With DD-r²SCAN, we obtain for a defect pair of F incorporated on the O sublattice and F incorporated on the O sublattice in theta-Al2O3 (C2/m, monoclinic) (lowest-energy structure taken separately for each charge) (remark: not checked against measurements) a transition level above valence band (0/-1) of 7.43 eV, a pressure coefficient of the transition level's height above the valence band (0/-1) of 17 meV/GPa and a pressure coefficient of the transition level's depth below the conduction band (0/-1) of 29 meV/GPa.

Calculations on a defect pair of N incorporated on the O sublattice and Ta incorporated on the Hf sublattice in monoclinic HfO2 (P21/c, monoclinic) (on O bonded to 4 Hf at 2.20 Å on average, magnetization 1 μB per cell at charge +1 and 0 μB per cell at charge 0, not the lowest-energy form at charge +1) with HSE06 (remark: one charge is never the lowest (negative U)) yield a transition level above valence band (+1/0) of 1.21 eV and a transition level below conduction band (+1/0) of 4.51 eV.